DFT-r2SCAN run on CsSr2OsO5 (space group Immm) finished: formation energy = -2.19 eV/atom
r2SCAN+U run on KNiFeF6 (space group P312) finished: formation energy = -2.65 eV/atom
DFT-r2SCAN run on In3Sn3Bi (space group P-1) finished: formation energy = 0.07 eV/atom
DFT-r2SCAN run on Zr4Co3Ni (space group Pmm2) finished: formation energy = -0.27 eV/atom
r2SCAN+rVV10 run on CsRbTlBr3 (space group P2_1/m) finished: formation energy = -1.62 eV/atom
DFT-r2SCAN run on YPd4Sn3 (space group Pm) finished: formation energy = -0.66 eV/atom
r2SCAN+rVV10 run on Rb2PrErTe4 (space group P2/m) finished: formation energy = -1.64 eV/atom
DFT-r2SCAN run on KCu(SO4)2 (space group P-1) finished: formation energy = -1.40 eV/atom
r2SCAN+U run on TlFeF6 (space group P-31c) finished: formation energy = -2.30 eV/atom
DFT-r2SCAN run on V3CrB4 (space group Pmm2) finished: formation energy = -0.79 eV/atom
r2SCAN+U run on Rb2KMnF6 (space group I4/m) finished: formation energy = -3.00 eV/atom
DFT-r2SCAN run on ZrPt2Ag (space group I4/mmm) finished: formation energy = -0.80 eV/atom
DFT-r2SCAN run on ScGa3 (space group P6_3/mmc) finished: formation energy = -0.46 eV/atom
DFT-r2SCAN run on Ba8Pd5Pt (space group I-4) finished: formation energy = -0.56 eV/atom
DFT-r2SCAN run on Sc2NiPdC (space group P4/mmm) finished: formation energy = -0.62 eV/atom
DFT-r2SCAN run on Ni10Sn5P3 (space group P-1) finished: formation energy = -0.37 eV/atom
DFT-r2SCAN run on TbNi2B2 (space group C2/c) finished: formation energy = -0.60 eV/atom
DFT-r2SCAN run on Ba2YBiO6 (space group R-3) finished: formation energy = -2.67 eV/atom
DFT-r2SCAN run on Co3PdGa4 (space group Pmmm) finished: formation energy = -0.25 eV/atom
DFT-r2SCAN run on Ag3SeO3F3 (space group R3) finished: formation energy = -0.86 eV/atom
DFT-r2SCAN run on MgNbB4 (space group P6/mmm) finished: formation energy = -0.51 eV/atom
DFT-r2SCAN run on Tl2Ag2PdO6 (space group C2/m) finished: formation energy = -0.52 eV/atom
r2SCAN+rVV10 run on EuCd2As2 (space group P-3m1) finished: formation energy = -0.78 eV/atom
DFT-r2SCAN run on MgZrP2 (space group R-3m) finished: formation energy = -1.08 eV/atom
DFT-r2SCAN run on ZrFeRhAl (space group F-43m) finished: formation energy = -0.62 eV/atom
DFT-r2SCAN run on RuRh7Pt4 (space group P-3m1) finished: formation energy = -0.01 eV/atom
r2SCAN+U run on MnP4O12 (space group C2/c) finished: formation energy = -2.19 eV/atom
DFT-r2SCAN run on LiPuO3 (space group Pnma) finished: formation energy = -2.77 eV/atom
DFT-r2SCAN run on Bi2O3 (space group P-3m1) finished: formation energy = -1.18 eV/atom [lab value: Bi2O3 (P21/c): formation enthalpy = -571 kJ/mol, or -1.18 eV/atom (298 K)]
r2SCAN+rVV10 run on BaZnAl (space group Cmcm) finished: formation energy = -0.23 eV/atom
r2SCAN+rVV10 run on K2ScSbTe4 (space group P2/m) finished: formation energy = -1.05 eV/atom
r2SCAN+U run on Ni3Mn2V(PO4)6 (space group R3) finished: formation energy = -2.09 eV/atom